First-principles data

Formula & Symmetry & Theory & Result \\
\hline
wolframite-type iron(III) vanadate & P2/c, #13 & r2SCAN+U shifted to the HSE06 gap & zero-frequency electronic refractive index 2.68; ε$_{∞}$ 7.19; 589 nm refractive index 2.94; double refraction at long wavelengths 0.307; birefringence value (Δn) at λ = 589 nm 0.429; Abbe number (ν$_{d}$) 7.3 \\
ordered Cs$_{1.5}$K$_{0.5}$MoS$_{4}$ & P$\bar{3}$m1, #164 & hybrid DFT (HSE06) & calculated band gap 2.57 eV \\
BaPdV$_{2}$O$_{8}$ & P$\bar{3}$, #147 & DFT (r2SCAN) & bulk modulus divided by modulus of rigidity 1.31; P-wave velocity V$_{P}$ 4.38 km/s; transverse acoustic velocity 2.69 km/s; Debye velocity 2.97 km/s; Debye temp. 365 K; minimum phonon thermal conductivity 0.93 W m-1 K-1 \\
In4Te3 & Pnnm & r2SCAN+rVV10 & centre of gravity of the occupied Te 5p states with respect to the top of the valence band -2.80 eV \\
W3MoSe4S4 & P3m1 & r2SCAN+rVV10 & bulk modulus divided by modulus of rigidity 1.39; P-wave velocity V$_{P}$ 3.74 km/s; transverse acoustic velocity 2.27 km/s; Debye velocity 2.50 km/s; Debye temp. 278 K; minimum phonon thermal conductivity 0.64 W m-1 K-1 \\
Ti$_{6}$AlAs$_{2}$ & P$\bar{6}$2m, #189 & DFT (r2SCAN) & number of electrons in occupied 4p states per As atom 3.9; band center ε_4p − E$_{F}$ of occupied As states -4.03 eV \\
Cs$_{2}$CdCrCl$_{6}$ & I4/mmm, #139 & r2SCAN+U+rVV10 & formation energy -1.79 eV atom⁻¹ \\
double perovskite Ba$_{2}$DySbO$_{6}$ & - & DFT (r2SCAN) & electron effective mass m$_{n}$* (density of states) 0.40 m_e; 300 K effective density of conduction-band states N$_{C}$ 6.4e+18 per cm³; energy offset of the second conduction band from the first 0.57 eV; valence-band hole effective mass 2.2 m_e; m$_{dh}$* 7.3 m_e; N$_{v}$ at 300 K 4.9e+20 per cm³ \\
CaLa & Pmmn, #59 & DFT (r2SCAN) & mean net atomic charge of Ca from Bader analysis 0.92 e; mean net atomic charge of La from Bader analysis -0.92 e \\
KPuF$_{6}$ & P$\bar{3}$1c, #163 & DFT (r2SCAN) & volume 19.9 Å³/atom \\
Rb$_{2}$KLaCl$_{6}$ & P2$_{1}$/c, #14 & r2SCAN+rVV10 & centre of gravity of the occupied La 4f states with respect to the top of the valence band -0.37 eV; number of electrons in occupied 3p states per Cl atom 5.6; centre of gravity of the occupied Cl 3p states with respect to the top of the valence band -0.61 eV \\
Ra$_{2}$PoO$_{5}$ & C2/c, #15 & DFT (r2SCAN) & hull distance 15 meV per atom; cohesive energy per atom 4.34 eV atom⁻¹; ρ 8.52 g/cc; ΔH$_{f}$ (incl. SOC) -1.841 eV atom⁻¹ \\